Calculated properties

At the DFT (r2SCAN) level, InAg2CuBa (No. 107) shows an E_f of -0.17 eV per atom.
At the rev-vdW-DF2 level, Y6S3Te2Se4 (P1) shows an atomic volume of 28.5 Å³/atom.
According to HISS, Pt2Si3 (No. 194) has a density of states within about 0.4 eV of the Fermi energy of 0.195 states/eV per atom.
According to hybrid DFT (HSE06), FeHfP (No. 62) has a density of states within about 0.4 eV of the Fermi energy of 0.465 states/eV per atom.
At the DFT (PBEsol) level, an As_Si center (site 1 of 2) in ordered MoCoGe0.25Si0.75 (No. 5) (on 1 of 9 sublattice sites) shows a density of states within about 0.4 eV of the Fermi energy of 0.706 states/eV per atom.
According to r2SCAN+D3(BJ), a nanosheet of VHf2S4Te2 has a vacuum work function of 5.77 eV.
At the PBEsol+DMFT level, a film with its surfaces parallel to the (10-10) planes of NiCoGe (roughly 11 angstroms thick, using the ordered phase's crystallographic axes, outermost cobalt atoms replaced by platinum) shows a largest long-lived d-shell local moment in the paramagnetic state of 0.320 μB, a largest instantaneous d-shell magnetic moment of 1.417 μB and a quasiparticle mass enhancement 1/Z of 1.519.
At the DFT (PBEsol) level, a (100) slab of PtLaBN (No. 129) (3.8 Å slab) shows a density of states within about 0.2 eV of the Fermi energy of 0.570 states/eV per atom.